Calculated properties

triclinic C$_{18}$H$_{22}$CoN$_4$O$_{16}$ (P-1) was studied in r²SCAN+rVV10, where its field gradient Vzz (Co) equals 10.1 ×10²¹ V/m², its field gradient's asymmetry (Co) equals 0.96, its quadrupole coupling size (Co) equals 102 MHz and its highest NQR line (Co) equals 19.7 MHz.